r2SCAN+rVV10 gives a full inhibitor layer of aniline (bound by aniline → C6H6N* + ½ H2) on TiN(100) (clean surface) (supercell area 1.78 nm², surface density 4.5 molecules per nm²) (remark: its electronic state is in doubt) a largest opening diameter after removal of the most weakly bound molecule of 2.0 Å, a fraction of the surface shadowed by the molecules' van der Waals spheres of 0.92, a largest pinhole diameter of 0.9 Å and a mean thickness of the molecular layer, from the surface to each molecule's top atom of 6.5 Å. r2SCAN+rVV10 predicts that a full inhibitor layer of pyridine (bound by pyridine → C5H4N* + H*) on amorphous MoO3 with 4.1 OH per nm² (a model of molybdenum's native oxide) (1.46 nm² cell, 2.0 molecules per nm²) (remark: its electronic state is in doubt; not fully relaxed; one more molecule would fit; one patch of a glass that a learned potential made; sensitive to the site; some protons have moved; this layer may not form) has a largest opening diameter after removal of the most weakly bound molecule of 7.9 Å, a fraction of the surface shadowed by the molecules' van der Waals spheres of 0.52, a largest pinhole diameter of 6.6 Å and a mean thickness of the molecular layer, from the surface to each molecule's top atom of 2.1 Å. r2SCAN+rVV10 gives a full inhibitor layer of imidazole (bound by imidazole → C3H3N2* + ½ H2) on clean W(110) (supercell area 1.48 nm², surface density 6.1 molecules per nm²) a largest opening diameter after removal of the most weakly bound molecule of 2.7 Å, a fraction of the surface shadowed by the molecules' van der Waals spheres of 0.98, a largest pinhole diameter of 0.6 Å and a mean thickness of the molecular layer, from the surface to each molecule's top atom of 5.1 Å. r2SCAN+rVV10 gives a full inhibitor layer of butylphosphonic acid (bound by BuPO3H2 + OH* → PC4H10O3* + H2O) on amorphous Ta2O5 with 4.7 OH/nm² (supercell area 1.27 nm², surface density 4.7 molecules per nm²) (remark: one patch of a glass that a learned potential made; sensitive to the site; the slab has a lower form) a largest opening diameter after removal of the most weakly bound molecule of 1.3 Å, a fraction of the surface shadowed by the molecules' van der Waals spheres of 0.98, a largest pinhole diameter of 0.8 Å and a mean thickness of the molecular layer, from the surface to each molecule's top atom of 6.4 Å. r2SCAN+rVV10 predicts that a full inhibitor layer of (dimethylamino)trimethylsilane (bound by SiMe3(NMe2) + H* → SiC3H9* + C2H7N) on hydroxylated wurtzite ZnO(0001) (5.6 bridging OH/nm²) (supercell area 1.44 nm², surface density 2.8 molecules per nm²) (remark: this layer may not form) has a largest opening diameter after removal of the most weakly bound molecule of 5.7 Å, a fraction of the surface shadowed by the molecules' van der Waals spheres of 0.90, a largest pinhole diameter of 0.9 Å and a mean thickness of the molecular layer, from the surface to each molecule's top atom of 3.6 Å. r2SCAN+rVV10 predicts that a full inhibitor layer of phenol (bound by phenol → C6H5O* + ½ H2) on clean Mo(110) (supercell area 1.54 nm², surface density 2.6 molecules per nm²) has a largest opening diameter after removal of the most weakly bound molecule of 5.4 Å, a fraction of the surface shadowed by the molecules' van der Waals spheres of 0.92, a largest pinhole diameter of 1.2 Å and a mean thickness of the molecular layer, from the surface to each molecule's top atom of 2.8 Å. r2SCAN+rVV10 predicts that a full inhibitor layer of (dimethylamino)trimethylsilane (bound by SiMe3(NMe2) → SiC5H14N* + ½ H2) on bare Ru(0001) (1.57 nm² cell, 1.9 molecules per nm²) has a largest opening diameter after removal of the most weakly bound molecule of 7.6 Å, a fraction of the surface shadowed by the molecules' van der Waals spheres of 0.80, a largest pinhole diameter of 1.8 Å and a mean thickness of the molecular layer, from the surface to each molecule's top atom of 5.4 Å. r2SCAN+rVV10 predicts that a full inhibitor layer of 1-hexyne (bound by BuCCH + OH* → C6H9* + H2O) on amorphous HfO2 with 6.7 OH/nm² (supercell area 1.19 nm², surface density 5.0 molecules per nm²) (remark: one patch of a glass that a learned potential made; the full layer is unfavourable at 200 °C and 100 Pa) has a largest opening diameter after removal of the most weakly bound molecule of 2.6 Å, a fraction of the surface shadowed by the molecules' van der Waals spheres of 0.97, a largest pinhole diameter of 1.2 Å and a mean thickness of the molecular layer, from the surface to each molecule's top atom of 5.5 Å.